Calculated properties

## ZrSe₂ (P3̄m1)
GFN1-xTB (tight binding) results
remark: doubtful: it relaxed to a cell whose proportions differ from the given one's by over 8%
V/N: 24 Å^3/atom

## Pt₂SrBaAs₂ (P3̄m1)
PBEsol results
density of states N(E) averaged over approximately EF ± 0.4 eV: 0.553 states/eV per atom

## Al2CO (R3m)
MACE-MPA-0 (machine-learned potential) results
GH: 79.55 GPa
VRH-averaged elastic modulus E: 202.9 GPa
c11: 321.5 GPa
c12: 136.4 GPa
c13: 69.59 GPa
c33: 211.9 GPa

## GeC, sheet, two layers, parallel, C over C
HSE06 results
valence band maximum below the vacuum level: 5.1 eV

## FeSb₂ (Pnnm)
PBE results
net magnetic moment μ: 0.3 μB/atom

## CdI₂, ultrathin sheet, two stacked monolayers, same orientation, iodine above deeper-lying iodine
PBE results
valence band maximum below the vacuum level: 6.2 eV

## GaCuSeS (I2₁2₁2₁), 1/1 superlattice
PBE results
average bond length from S to its 4 closest atoms: 2.327 Å

## Fe2CuPtNi4 (P2/m), 1 + 1 superlattice
PBE results
density of states N(E) averaged over approximately EF ± 0.4 eV: 1.078 states/eV per atom
near-EF spin polarization: -61.73 %
highest spin magnetic moment among all atomic sites: 2.827 μB

## PbSnGeSi (Pmm2), 1/1 superlattice
SevenNet-0 (machine-learned potential) results
GH: 13.20 GPa
VRH-averaged elastic modulus E: 36.45 GPa
maximum zone-centre vibrational frequency of the computational cell: 309.4 cm⁻¹

## GaInSSe, ultrathin sheet, bilayer, 0° twist, Se at the hollow site
HSE06+D3(BJ) results
theoretical direct band gap: 2.166 eV

## VHfTaC₂ (R3m)
AM05 results
remark: doubtful
density of states N(E) averaged over approximately EF ± 0.4 eV: 0.388 states/eV per atom

## wurtzite InSb
r2SCAN results
remark: doubtful: the gap is so narrow that the bands may be crossed or inverted
theoretical bandgap: 0.0 eV
experimental value: InSb (zincblende, F-43m): band gap = 0.17 eV (300 K)

## Ru₆ScZrC₂ (P4/mmm), 2/2 superlattice
PBE results
ρ: 9.352 g cm⁻³
mean nearest-neighbor separation: 2.199 Å
length of lattice vector a: 4.082 Å
cell parameter along the c axis: 16.34 Å
average bond length from Zr to its 12 closest atoms: 2.879 Å
average bond length from Sc to its 12 closest atoms: 2.895 Å

## PdPtTe₂S₂ (Pm)
optB88-vdW results
enthalpy of formation: -0.3 eV per atom

## WS₂, ultrathin sheet
HSEsol results
theoretical bandgap: 2.4 eV

## Nb₂TiHfN₄ (P2/m)
RPBE results
remark: doubtful: it includes the strain energy of another functional's geometry
enthalpy of formation: -1.2 eV per atom

## CdCaAsH (P4/mmm), 1/1 superlattice
MACE-MPA-0 (machine-learned potential) results
V/N: 20 Å^3/atom

## In₂NaSr (Fm3̄m)
PBE results
enthalpy of formation: -0.3 eV per atom

## Al2TeSe, sheet, two layers, turned 180°, Se over a hollow
HSE06@PBE results
remark: doubtful
CBM depth below vacuum: 3.4 eV

## IrO₂, ultrathin sheet, 2L, parallel orientation, O eclipsing O
rev-vdW-DF2 results
density of states N(E) averaged over approximately EF ± 0.2 eV: 0.842 states/eV per atom
bilayer binding energy: 0.217 J m-2

## Li2TaNbN2Cl2 (P-6m2), 3 + 3 superlattice
PBEsol results
theoretical bandgap: 0.0 eV

## PdCuAu (P2/c), 2/2 superlattice
EAM (force field) results
bulk modulus B: 162 GPa

## SnAlZnNa₆ (Cm), 1/1 superlattice
PBE results
average Sn nearest-neighbor distance: 2.603 Å
average Al nearest-neighbor distance: 2.469 Å

## Ga₂NP (R3m)
PBE results
density of states N(E) averaged over approximately EF ± 0.4 eV: 0.073 states/eV per atom